Simulation summary

- zinc-blende ZnS (F-43m), +1.2% shear strain between [001] and [110]: Stillinger-Weber (force field) energy relative to the unstrained cell 0.210 meV/atom, shear stress 0.285 GPa
- WMoSe2Te2 (No. 187), (0001) biaxial strain, ε = -0.75%: PBE+D3(BJ) energy relative to the unstrained cell 1.587 meV/atom, mean in-plane stress, positive in tension -1.490 GPa
- β-BiI (C2/m), +4.5% biaxial strain in the (001) plane, other dimensions held: PET-MAD-S 1.6+D3(BJ) (machine-learned potential) energy relative to the unstrained cell 15.91 meV/atom, mean in-plane stress, positive in tension 1.186 GPa
- Sn2SeTe (No. 166), +4.5% uniaxial deformation along [1-100], cell otherwise fixed: PET-OMat-S (machine-learned potential) energy relative to the unstrained cell 11.80 meV/atom, uniaxial stress, positive in tension 2.683 GPa
- vacancy-ordered double perovskite Cs2SnI6, (110) biaxial strain, ε = -1%: MACE-MPA-0 (machine-learned potential) energy relative to the unstrained cell 0.447 meV/atom, mean in-plane stress, positive in tension -0.148 GPa
- Ba2Zr6BCl17 (No. 87), (110) biaxial strain, ε = -1.2%: GGA-PBEsol energy relative to the unstrained cell 1.921 meV/atom, mean in-plane stress, positive in tension -0.729 GPa
- AlCu (No. 123), (001) biaxial strain, ε = +2.25%: GGA-PBEsol (remark: doubtful) energy relative to the unstrained cell 6.163 meV/atom
- PbSiGe2 (P3m1), -0.75% biaxial strain in the (0001) plane: DFT-LDA (remark: doubtful: it includes the strain energy of another functional's geometry) energy relative to the unstrained cell -4.855 meV/atom
- Hf3Ti2Ga3 (No. 193), (0001) biaxial strain, ε = +1.2%: PET-OMAD-S (machine-learned potential) energy relative to the unstrained cell 3.961 meV/atom, mean in-plane stress, positive in tension 2.882 GPa
- Pt5Pd3Si8 (Pm), -2% uniaxial strain along [001]: PET-OMAD-S (machine-learned potential) energy relative to the unstrained cell 3.185 meV/atom, uniaxial stress, positive in tension -3.425 GPa
- Ta2Nb3N5 (No. 187), (0001) biaxial strain, ε = -1.5%: r²SCAN energy relative to the unstrained cell 12.52 meV/atom, mean in-plane stress, positive in tension -12.68 GPa
- Ge5Sn3 (No. 156), -2.4% strain applied along the [0001] axis: GFN1-xTB (tight binding) energy relative to the unstrained cell 4.566 meV/atom, uniaxial stress, positive in tension -2.268 GPa
- hexagonal-diamond Ge (P63/mmc), +3% shear strain between [1-100] and [0001]: r²SCAN energy relative to the unstrained cell 2.865 meV/atom, shear stress 1.334 GPa
- SrAu5 (No. 191), +1.5% strain applied along the [0001] axis: PET-OMat-S (machine-learned potential) energy relative to the unstrained cell 0.783 meV/atom, uniaxial stress, positive in tension 0.798 GPa
- TiTaW2Mo4 (No. 123), (001) biaxial strain, ε = +0.75%: EAM (force field) energy relative to the unstrained cell 2.264 meV/atom, mean in-plane stress, positive in tension 2.964 GPa
- Co4Hf4Ge7 (No. 139), (001) biaxial strain, ε = +1%: PET-OMat-S (machine-learned potential) energy relative to the unstrained cell 3.237 meV/atom, mean in-plane stress, positive in tension 3.406 GPa
- SiGe (No. 164), (0001) biaxial strain, ε = +4.5%: GGA-PBE energy relative to the unstrained cell 46.59 meV/atom, mean in-plane stress, positive in tension 6.873 GPa
- LaRhSi3 (No. 107), +1.2% [100]/[001] shear strain: PET-MAD-S 1.6 (machine-learned potential) energy relative to the unstrained cell 0.582 meV/atom, shear stress 0.834 GPa
- GeSi2 (No. 12), (001) biaxial strain, ε = +3%: PW91 energy relative to the unstrained cell 19.00 meV/atom, mean in-plane stress, positive in tension 4.488 GPa
- cinnabar-type HgTe, (0001) biaxial strain, ε = +1.5%: GGA-PBE energy relative to the unstrained cell 0.531 meV/atom, mean in-plane stress, positive in tension 0.283 GPa
- LiF2H (No. 166), (0001) biaxial strain, ε = +1%: revPBE+D3(BJ) energy relative to the unstrained cell 0.422 meV/atom, mean in-plane stress, positive in tension 0.746 GPa
- LaRu4P12 (Im-3), -0.5% biaxial strain in the (001) plane: GGA-PBE energy relative to the unstrained cell 0.806 meV/atom, mean in-plane stress, positive in tension -1.645 GPa
- wurtzite GaN (No. 186), (0001) in-plane biaxial strain of +3%, no out-of-plane cell relaxation: Tersoff (force field) energy relative to the unstrained cell 29.95 meV/atom, mean in-plane stress, positive in tension 13.14 GPa
- K2PbSnO3 (No. 5), (001) biaxial strain, ε = +1%: SevenNet-l3i5 (machine-learned potential) energy relative to the unstrained cell 0.467 meV/atom, mean in-plane stress, positive in tension 0.326 GPa